First-principles data

When an unsupported 8-cation-layer ZrO$_{2}$ (110) slab cleaved from the monoclinic P21/c phase (with 3 HCl taken up on each face per 39 Å² cell) is calculated with r2SCAN+rVV10 (remark: not checked against measurements), the mean cation Bader charge in cation layer 1 (counted from the surface, mean of both faces) is 2.63 e, the mean cation Bader charge in cation layer 2 (counted from the surface, mean of both faces) is 2.66 e, the mean cation Bader charge in cation layer 3 (counted from the surface, mean of both faces) is 2.68 e and the mean cation Bader charge in cation layer 4 (counted from the surface, mean of both faces) is 2.68 e.
When a free-standing (101) film of 8 cation layers cut from polar orthorhombic (Pca21) HfO2 (polar axis c, at -1.5% biaxial strain, bare, faces named by its polarization as cut) is calculated with r2SCAN+rVV10 (remark: not checked against measurements; the film left that phase as it relaxed, and what it became depends on the search), the mean cation Bader charge in cation layer 1 (counted from the polarization's positive face) is 2.59 e, the mean cation Bader charge in cation layer 2 (counted from the polarization's positive face) is 2.64 e, the mean cation Bader charge in cation layer 3 (counted from the polarization's positive face) is 2.66 e, the mean cation Bader charge in cation layer 4 (counted from the polarization's positive face) is 2.66 e, the mean cation Bader charge in cation layer 5 (counted from the polarization's positive face) is 2.66 e and the mean cation Bader charge in cation layer 6 (counted from the polarization's positive face) is 2.66 e.
When a free-standing (110) film of 6 cation layers cut from tetragonal (P42/nmc) Hf0.5Zr0.5O2 (indexed on a 3.6 × 3.6 × 5.2 Å cell, Hf and Zr in alternate planes, with 2 × (O replaced by 2 F) on each face per 26 Å² cell) is calculated with r2SCAN+rVV10 (remark: not checked against measurements; it may have no barrier to the lower form; only metastable), the mean cation Bader charge in cation layer 1 (counted from the surface, mean of both faces) is 2.77 e, the mean cation Bader charge in cation layer 2 (counted from the surface, mean of both faces) is 2.68 e and the mean cation Bader charge in cation layer 3 (counted from the surface, mean of both faces) is 2.68 e.